compound & symmetry & method & remark & energy measured from that of the R$\bar{3}$m ordering with an unlike-pair fraction of 14% [meV per atom] \\
\hline
In$_3$Sc$_4$N$_7$ & R3m & DFT-PBEsol & doubtful: it includes the strain energy of another functional's geometry & 9.401 \\